DFT results

Zn vacancy in Ba2ZnSb2 in Ibam was studied in HSE, where its acceptor ionization energy (0/-) equals 0.02 eV, its (0/-) CTL below the CBM equals 0.78 eV, its (-/2-) CTL above the VBM equals 0.07 eV and its (-/2-) CTL below the CBM equals 0.72 eV. Within r2SCAN+rVV10, the random-alloy phase of HfxPt1−xSe2 (x = 0.952) in P-3m1 is found to have a heat of mixing of 12.0 meV atom⁻¹, an interaction parameter Ω of 0.797 eV per shared site, a crystallographic density D_x of 7.44 g/cc and a volume expansion relative to Vegard's rule of 0.2 %. The (010) facet of InSbS4 in Imma (half a layer of SbS2 termination above S) was studied in r²SCAN, where its Sb surface-atom displacement along the outward normal, referenced to the slab center equals 0.29 angstrom. Within HSE, Al migration by the interstitial mechanism in GaN in P63mc (wurtzite, charge +3) is found to have an E_mig within the (0 0 1) plane of 1.25 eV. Mn3Nb6O11 in P-3m1 was studied in r2SCAN+U, where its minimum Mn–O interatomic distance equals 2.04 angstrom and its minimum Nb–O interatomic distance equals 2.08 angstrom. Within r2SCAN with HSE06 band edges, a dysprosium substitutional on magnesium (Dy_Mg) in Mg2VN3 in Cmc2_1 (remark: further charges may be stable) is found to have a ZPL position for hole capture by a center of charge 0 of 2.58 eV, an E_rel (h⁺ capture at q = 0) of 0.45 eV, a mean phonon energy of the q → q + 1 hole-capture transition with q = 0 of 82 meV, a lower bound on the HR factor for hole capture at charge 0 of 5.5, a classical barrier for nonradiative hole capture in charge state 0 of 2.53 eV and an emission maximum assuming radiative hole capture by a center of charge 0 of 2.13 eV. Within r²SCAN, the (211) surface of SrSiO3 in Pm-3m (ending in half a plane of O over SrSiO) is found to have a surface energy of 0.52 J m-2. A neutral indium monovacancy (VIn) in ordered In0.25Al0.75P in P-43m (In-rich limit) was studied in r²SCAN, where its ΔE_f without atomic relaxation equals 4.72 eV and its change in total magnetization equals 3 μB. A dilute B solute on Ge's site in B20 FeGe in P213 was studied in r²SCAN (remark: with a chemical potential of 0.0 eV for the replaced atom), where its ΔH_sol (elemental solute reference) equals 1.05 eV. Interstitial tungsten (W_i) in Zn2WO4 in C2/c was studied in r2SCAN with HSE06 band edges (remark: further charges may be stable), where its unpaired electron number in the q = +3 state equals 1 and its unpaired electron number in the q = +2 state equals 0.00. Within r2SCAN with HSE06 band edges, interstitial N in In3AlN4 in Cm is found to have an unpaired electron number in the q = +2 state of 1 and an unpaired electron number in the q = 0 state of 1. The (001) facet of β-barium orthotitanate (Ba termination above O, from the bulk band edges) was studied in HSE, where its conduction band minimum below the vacuum level equals -0.69 eV. Within DD-RSH-CAM, a phosphorus monovacancy (VP) in trilithium heptaphosphide (Li3P7) in P2_12_12_1 (4a site at (0.03, 0.94, 0.57)) (remark: further charges may be stable) is found to have a (3+/+) CTL above the VBM of 0.06 eV, a (3+/+) CTL below the CBM of 2.82 eV, a (+/0) CTL above the VBM of 1.41 eV, a donor ionization energy (+/0) of 1.47 eV, an acceptor ionization energy (0/-) of 1.65 eV and a (0/-) CTL below the CBM of 1.23 eV. Hf on In's site in zinc-blende InP in F-43m was studied in DD-RSH-CAM, where its donor ionization energy (+/0) equals 0.00 eV. The (11-20) facet of UCuGa in P6_3/mmc (UCuGa termination above UCuGa) was studied in r²SCAN, where its surface energy equals 1.50 J m-2. Within r²SCAN, a self-trapped hole in Cu2HgSiS4 in Pmn21 (remark: no self-trapped carrier was found) is found to have a polaron binding energy of 0.00 eV. Within HSE, the (110) facet of MgZn2BeO4 in I-42m (O termination above 2 Zn, from the bulk band edges) is found to have a conduction band minimum below the vacuum level of 3.10 eV. Within r²SCAN, the (111) facet of Ti(AsO4)F in C2/c (O termination above F and AsO) is found to have a surface energy of 0.73 J m-2. Within r2SCAN with HSE06 band edges, Na vacancy in NaYRuH6 in F-43m (in the growth that favours it most) (remark: further charges may be stable) is found to have a ΔH_f (E_F = E_VBM + E_g/2) of 2.51 eV. Within HSE, hydrogen in an interstitial position (H_i) in BaZn2(AsO4)2 in P2_1/c is found to have a (+/-) CTL above the VBM of 3.87 eV and a (+/-) CTL below the CBM of 1.32 eV. Within r2SCAN+rVV10 with HSE06 band edges, an aluminum substitutional on zinc (AlZn) in SrZn2Sb2 in P-3m1 is found to have a (+/0) CTL above the VBM of 0.37 eV and a donor ionization energy (+/0) of 0.01 eV. A phosphorus substitutional on chromium (PCr) in AgBiCr2O8 in I-4 (2d (0, 0.5, 0.75), μ_i fixed by equilibrium with the decomposition products) was studied in r2SCAN with HSE06 band edges (remark: further charges may be stable; By its imaginary polar vibration the perfect crystal would distort at 0 K, and these numbers are for the undistorted form), where its ΔH_f (E_F = E_VBM + E_g/2) equals 0.95 eV. Within r2SCAN+rVV10 with HSE06 band edges, a lithium substitutional on cadmium (LiCd) in Mg2CdTe3 in Cc (remark: further charges may be stable) is found to have a FWHM at 300 K of the luminescence from electron capture by a centre of charge 0 of 0.35 eV. Within r2SCAN+rVV10 with HSE06 band edges, a lanthanum substitutional on mercury (LaHg) in MgHgCd2S4 in I-42m (in the growth environment that most promotes this defect) is found to have a formation energy (charge +1, Fermi level at VBM) of -0.03 eV, a formation energy (charge 0, Fermi level at VBM) of 2.16 eV and a formation energy (charge -1, Fermi level at VBM) of 4.62 eV. A phosphorus monovacancy (VP) in AgIn2PSe2 in I-4m2 was studied in r2SCAN+rVV10 with HSE06 band edges (remark: further charges may be stable), where its (+/-) CTL above the VBM equals 0.75 eV and its (+/-) CTL below the CBM equals 0.10 eV. Within HSE, the (01-12) surface of NiSnF6 in R-3 (ending in half a plane of F over 2 F and NiSn, from the bulk band edges) is found to have an E_vac − E_VBM of 10.51 eV. Within r2SCAN+rVV10 with HSE06 band edges, interstitial H in NaInSnS4 in I-4 (in the growth that favours it most) is found to have a formation energy (charge +1, Fermi level at VBM) of -0.84 eV and a formation energy (charge -1, Fermi level at VBM) of 4.06 eV. The (10-11) facet of Na2MgPb in P6_3/mmc (Na termination above NaMg) was studied in r²SCAN, where its Na surface-atom displacement along the outward normal, referenced to the slab center equals -0.14 angstrom. An aluminum substitutional on silicon next to a nitrogen substitutional on oxygen (AlSi–NO) in hafnium orthosilicate (HfSiO4) in I4_1/amd was studied in HSE, where its net spin moment at charge +3 equals 1 μB, its net spin moment at charge -1 equals 1 μB and its net spin moment at charge -2 equals 0 μB. Within r²SCAN, the random-alloy phase of CrxMn1−xB4 (x = 0.75) in Pnnm is found to have a heat of mixing of 1.6 meV atom⁻¹, an interaction parameter Ω of 0.042 eV per shared site, a crystallographic density D_x of 4.39 g/cc and a volume expansion relative to Vegard's rule of -0.1 %. The random-alloy phase of CdxMg1−xCN2 (x = 0.633) in R-3m was studied in r²SCAN, where its mean Cd–N NN distance equals 2.37 angstrom and its mean Mg–N NN distance equals 2.22 angstrom. Within HSE, the (01-12) surface of NaMn(CN)3 in R-3 (ending in Na (out of NaC) over N, C (out of NaC) and N, from the bulk band edges) is found to have a conduction band minimum below the vacuum level of 4.45 eV.